DFT results

Task: estimate the HSE06-D3(BJ)//r2SCAN+rVV10 result for the reaction (O)2Si(OEt)2* + H2O → (O)2Si(OH)(OEt)* + EtOH (co-reactant's ligand exchange; following O-H* + Si(OEt)4 → O-Si(OEt)3* + EtOH and then O-H* + O-Si(OEt)3* → (O)2Si(OEt)2* + EtOH; the grafted Si is bonded to two O of the surface) on SiO$_{2}$ (amorphous, OH coverage 4.1 nm⁻²) (1.45 nm² cell) (remark: not checked against measurements; one patch of a glass that a learned potential made).
Answer: adsorption energy E$_{ads}$ of the reactant (negative = exothermic) -0.47 eV, energy of reaction ΔE$_{r}$ (reactants and products both separated) 0.25 eV, reaction energy at the best site found, after byproduct desorption and relative to the separated reactants 0.01 eV, reaction energy ΔE from non-interacting reactants to adsorbed products, desorption not included -0.47 eV and ΔE$_{des}$ (gaseous product) 0.72 eV